Simulation summary

Compound	System	Method	Remark	¹⁷O NMR quadrupolar coupling parameter C_Q [MHz]
amorphous InGaZnO4	O atom (bonded to 3 In and 1 Zn; 2.83 Å from the defect) at an O vacancy holding one H (charge +1; as H on metal; the missing O was bonded to 2 In and 2 Zn; nearest metals Zn at 1.9 Å, In at 2.0 Å, In at 2.4 Å, Zn at 2.5 Å and Zn at 3.8 Å)	HSE06 on r2SCAN geometries	such values missed their lab check; a learned potential made the glass; the sign means little, as η is near 1	3.11